{"formula": "gas-phase dissociation HfMeCl3⁻ → HfCl3 + CH3⁻", "xc": "ωB97M-V//ωB97X-D3(BJ)", "remark": "not checked against measurements", "dissociation energy at 0 K [eV]": 4.15}
{"formula": "gas-phase dissociation Htriaz⁻ → (CH3)2CHNNNH⁻ + iPr", "case": "parent molecule: 1,3-diisopropyltriazene", "xc": "ωB97M-V//ωB97X-D3(BJ)", "remark": "not checked against measurements; more diffuse functions might bind the anion more; the ion is at best metastable", "dissociation energy at 0 K [eV]": 0.78}
{"formula": "gas-phase decomposition of the SiH2(SH)⁻ anion to SH⁻ and neutral SiH2", "xc": "ωB97M-V//ωB97X-D3(BJ)", "remark": "not checked against measurements", "dissociation energy at 0 K [eV]": 2.27}
{"formula": "gas-phase dissociation SnHEt3⁻ → SnEt3 + H⁻", "xc": "ωB97M-V//ωB97X-D3(BJ)", "remark": "not checked against measurements; the ion is at best metastable", "dissociation energy at 0 K [eV]": 1.76}
{"formula": "H⁺ elimination from BH2(SiH3)⁺ in vacuum to yield BH(SiH3)", "xc": "ωB97M-V//ωB97X-D3(BJ)", "remark": "not checked against measurements", "dissociation energy at 0 K [eV]": 8.21}
{"formula": "gas-phase reaction WBr5⁻ → WBr4⁻ + Br", "xc": "ωB97M-V//ωB97X-D3(BJ)", "remark": "not checked against measurements", "dissociation energy at 0 K [eV]": 3.06}
{"formula": "the gas-phase dissociation MoOFCl⁺ → MoOCl + F⁺", "xc": "ωB97M-V//ωB97X-D3(BJ)", "remark": "not checked against measurements", "dissociation energy at 0 K [eV]": 13.59}
{"formula": "the gas-phase dissociation TaH2F⁺ → TaH2⁺ + F", "xc": "ωB97M-V//ωB97X-D3(BJ)", "remark": "not checked against measurements", "dissociation energy at 0 K [eV]": 6.35}